{"formula": "monoclinic zirconium dioxide", "sg": "P2₁/c", "case": "substitutional P on the O site, 4e lattice site, 3 Zr and 1 O in the nearest-neighbour shell, mean separation 2.21 Å, formation energies referenced to the elements in their standard phases", "xc": "rev-vdW-DF2 with HSE06 band edges", "remark": "not checked against measurements", "formation energy with Fermi level in mid gap [eV]": 6.63, "most stable charge with Fermi level in mid gap [e]": 3}
{"formula": "amorphous In-Ga-Zn oxide (In:Ga:Zn = 1:1:4)", "case": "Zn atom (bonded to 4 O at 2.00 to 2.07 Å), defect-free, quenched sample 1", "xc": "r2SCAN meta-GGA", "remark": "such values missed their lab check; a learned potential made the glass", "quadrupole coupling C_Q of ⁶⁷Zn [MHz]": 16.3, "field-gradient asymmetry η": 0.74}
{"formula": "the gas-phase dissociative ionization e⁻ + SnH3Ph → SnH3 + Ph⁺ + 2 e⁻", "xc": "r2SCAN-D4//ωB97X-D3(BJ)", "remark": "not checked against measurements", "thermochemical threshold energy at 0 K [eV]": 11.24}
{"formula": "amorphous InGaZnO_x (In/Ga/Zn molar ratio 2/1/1)", "case": "O atom (neighbours Ga at 1.87 Å (which has 5 O), Ga at 1.89 Å (4 O), In at 2.12 Å (5 O)), pristine, quenched model 2", "xc": "LAK ΔSCF on r2SCAN geometries", "remark": "not checked against measurements; a learned potential made the glass", "core-level O 1s binding-energy shift (relative to its element's mean in the defect-free film) [eV]": 0.26}
{"formula": "wurtzite Zn₀.₆₇Mg₀.₃₃O(0001) capacitor with short-circuited Pt(111) electrodes", "case": "single-domain ordered-alloy slab with 8 cation planes, minority cations forming zigzag chains, fcc platinum strained to fit the slab, atomically abrupt interfaces", "xc": "LDA on r2SCAN+rVV10 geometries", "remark": "the same calculation in HSE06 missed its lab check; a band edge may be pinned at the Fermi level", "electron barrier (interface that the polarization points away from) [eV]": 0.14, "electron barrier (interface that the polarization points toward) [eV]": 0.68, "hole barrier (interface that the polarization points away from) [eV]": 1.51, "hole barrier (interface that the polarization points toward) [eV]": 0.97}
{"formula": "gas-phase dissociative electron attachment e⁻ + ScH(vinyl)2 → ScH(vinyl) + C2H3⁻", "xc": "B2GP-PLYP-D3(BJ)//ωB97X-D3(BJ)", "remark": "not checked against measurements", "thermochemical threshold energy at 0 K [eV]": 3.01}
{"formula": "an adlayer of CN on Al-terminated Al3Ti(110)", "case": "1.4 nm² cell", "xc": "optB88-vdW//rev-vdW-DF2", "remark": "not checked against measurements; the surface itself rearranges; at best metastable in rev-vdW-DF2; may be far too high, as forms that rebuild the surface were set aside", "mean formation energy per adsorbate (10.0 per nm², against CH4(g), NH3(g) and H2(g)) [eV]": 1.97}
{"formula": "SiCl₃F(ads) → SiCl₂F(ads) + Cl(ads) on CoSi(100) with mixed Co/Si termination", "xc": "rev-vdW-DF2", "remark": "this method missed its lab check; DFT didn't follow the whole path", "activation barrier from the adsorbed reactant [eV]": 0.31, "energy of the transition state relative to the gas-phase reactant [eV]": -0.28}
{"formula": "PCl3 adsorbed on bare Si(100), with buckled dimers (p(2×2))", "case": "coverage 0.85 per nm², intact", "xc": "RPBE-D3//r2SCAN+rVV10", "remark": "the same calculation in r2SCAN+rVV10 missed its lab check; at best metastable, as a reacted form is lower in r2SCAN+rVV10", "adsorption energy (negative if bound) [eV]": -0.86}
{"formula": "2H-WS2", "sg": "P63/mmc", "case": "interstitial O", "xc": "DD-RSH-CAM", "remark": "a further charge may be stable; a lower state may be missing; this method missed its lab check", "only stable charge [e]": 0.00}
{"formula": "fluorinated bixbyite In₂O₃(111), with 3.4 bridging F per nm², after replacing 1.1 O per nm² by 2 F each", "case": "in-plane supercell area: 1.78 nm2", "xc": "rev-vdW-DF2//r2SCAN+rVV10", "shift of the vacuum level from the unmodified surface (against the potential deep in the slab) [eV]": 0.03}
{"formula": "gaseous Sn(SiMe3)Cl3", "case": "name: trichloro(trimethylsilyl)tin", "xc": "ωB97M-V//ωB97X-D3(BJ)", "remark": "not checked against measurements", "vertical ionization energy [eV]": 9.81, "adiabatic ionization energy [eV]": 9.05, "adiabatic electron affinity [eV]": 1.56, "anion vertical detachment energy [eV]": 3.19}
{"formula": "lone copper (Cu) atom on free-standing monolayer hexagonal BN with a single B vacancy whose 3 surrounding atoms are O-substituted", "xc": "HSE06+rVV10 on r2SCAN+rVV10 geometries", "remark": "the same calculation in r2SCAN+rVV10 missed its lab check", "binding energy (at its deepest site, against the free atom, positive if bound) [eV]": 0.28, "energy relative to the free atom (at the transition state for passing through) [eV]": 2.27, "energy relative to an adatom on the pristine sheet (at its deepest site) [eV]": -0.02, "energy relative to an adatom on the pristine sheet (at the transition state for passing through) [eV]": 2.52}
{"formula": "indium zinc oxide (amorphous, 1 In per 2 Zn)", "case": "O atom (bonded to 2 In and 2 Zn at 1.93 to 2.32 Å), pristine, quenched model 1", "xc": "LAK on r2SCAN geometries", "remark": "such values missed their lab check; a learned potential made the glass", "quadrupole coupling C_Q of ¹⁷O [MHz]": 1.64}
{"formula": "gas-phase reaction SiH3(OEt) → SiH2 + EtOH", "xc": "ωB97M(2)//PBE0-D3(BJ)", "remark": "not checked against measurements", "reaction enthalpy at 298 K [kJ/mol]": 315.6}
{"formula": "gas-phase dissociation RhCp(N2)⁻ → RhCp⁻ + N2", "xc": "ωB97M-V//ωB97X-D3(BJ)", "remark": "not checked against measurements", "dissociation energy at 0 K [eV]": 1.17}
{"formula": "one Sc atom filling a single Mo vacancy 1.1 Å beneath the Si-terminated (112) facet of tetragonal-phase MoSi₂", "xc": "BEEF-vdW on rescaled rev-vdW-DF2 geometries", "remark": "the same calculation in rev-vdW-DF2 missed its lab check on pure metals", "substitution energy (Sc taken from solid Sc, Mo returned to solid Mo) [eV]": 0.56, "segregation energy (from the like site 5.0 Å deep, negative if this site is favored) [eV]": -0.90}
{"formula": "amorphous Al₂O₃ with 7.2 OH/nm²", "case": "reaction [C4H10N]* + MoO2Cl2 → Cl* + [C4H10N]MoO2Cl* at a full inhibitor layer of butylamine (bound by BuNH2 + OH* → C4H10N* + H2O; 3.6 per nm²), less one molecule per cell,, 1.11 nm² surface unit cell, gas-phase pressure of 10 Pa", "xc": "transition-state theory on HSE06-D3(BJ)//r2SCAN+rVV10", "remark": "not checked against measurements; an unconfirmed saddle; one patch of a glass that a learned potential made; other bonds change too; the product can fall back, so it assumes a further step that takes 1 s; the slab has a lower form; with estimated vibrations", "log10 of the net rate per site in s⁻¹, ignoring competing reactions (250 °C)": 0.2, "log10 of the net rate per site in s⁻¹, ignoring competing reactions (400 °C)": -0.1, "log10 of the net rate per site in s⁻¹, ignoring competing reactions (550 °C)": -2.0}
{"formula": "W (tungsten)", "sg": "Pm3̄n", "case": "slip on (011) with slip vector [100], interlayer distance across the slip plane: 0.89 Å", "xc": "RPBE on r2SCAN geometries", "remark": "not checked against measurements", "unstable stacking fault energy (relaxed only along the normal) [mJ/m²]": 2674}
{"formula": "amorphous InGaZnO_x (In/Ga/Zn molar ratio 1/1/2)", "case": "Zn atom (bonded to 5 O; 3.51 Å from the defect) at an O vacancy holding two H (charge +2; as one H on metal and a hydroxyl; the missing O was bonded to 2 In and 2 Zn; nearest metals Zn at 1.8 Å, In at 2.1 Å, In at 2.4 Å, Zn at 3.0 Å and Ga at 3.4 Å)", "xc": "r2SCAN meta-GGA", "remark": "such values missed their lab check; a learned potential made the glass", "quadrupole coupling C_Q of ⁶⁷Zn [MHz]": 13.6, "field-gradient asymmetry η": 0.68}
{"formula": "NEt3 adsorbed on hydroxylated anatase TiO2(001), with 4.7 terminal OH per nm²", "case": "associative (non-dissociative) adsorption at 0.78 nm⁻²", "xc": "rev-vdW-DF2//r2SCAN+rVV10", "remark": "not checked against measurements; the real surface's reconstruction is left out; at best metastable, as a reacted form is lower in r2SCAN+rVV10", "adsorption energy (negative if bound) [eV]": -0.70}
{"formula": "gas-phase dissociative electron attachment e⁻ + Rh(iPr-amd)(CO)2 → Rh(CO)2⁻ + iPr-amd", "case": "iPr-amd: N,N'-diisopropylacetamidinato", "xc": "r2SCAN-D4//ωB97X-D3(BJ)", "remark": "not checked against measurements", "thermochemical threshold energy at 0 K [eV]": 1.74}
{"formula": "clean 2×1-reconstructed Si(001) surface with one Sb atom at the nearest like surface site to which the reaction site is not bonded", "case": "reaction SiH4(g) → SiH3* + H* (dissociative adsorption) at the two atoms of one dimer (bare Si and bare Si), 2.36 nm² simulation cell", "xc": "RPBE//r2SCAN+rVV10", "remark": "r2SCAN+rVV10 missed its lab check on barriers", "activation barrier (from the adsorbed state) [eV]": 0.28, "transition-state energy (relative to the separated reactants) [eV]": 0.34, "reverse barrier [eV]": 2.08, "overall barrier (largest rise from any state to a later one) [eV]": 0.34}
{"formula": "Mo₂N (dimolybdenum nitride)", "sg": "I4₁/amd", "case": "free-standing [100] NW (diameter 0.57 nm), 9 atoms per unit cell, composition Mo₆N₃", "xc": "RPBE on rescaled r2SCAN geometries", "remark": "not checked against measurements; partly reconstructed from the ideal cut", "excess energy over the bulk crystal (0 K) [eV/atom]": 0.999, "excess energy per nominal surface area (0 K) [J/m²]": 1.87}